DFT results

1. In2Ti2O7 [#227]: HSE net magnetic moment 0.00 μB per atom
2. YB4 (yttrium tetraboride) [#127]: r²SCAN resistivity at 300 K of a square wire 8 nm wide in r2SCAN, with any correction for spin-orbit coupling 33.2 μΩ cm, Drude lifetime of the electrons at 300 K in r2SCAN, with any correction for spin-orbit coupling 24.0 fs, phonon-limited resistivity at 77 K by Ziman's formula 1.56 μΩ cm, plasma energy in r2SCAN, with any correction for spin-orbit coupling 3.36 eV, rise of the phonon-limited resistivity with temperature at 300 K in r2SCAN, with any correction for spin-orbit coupling 0.482 % per K, ratio of the highest to the lowest resistivity by direction in r2SCAN, with any correction for spin-orbit coupling 1.91
3. CaZn2N2 [#164]: r²SCAN shear modulus 90 GPa, Young's modulus 221 GPa
4. Pb2PtO6 [#58]: r²SCAN volume 12.9 Å³ per atom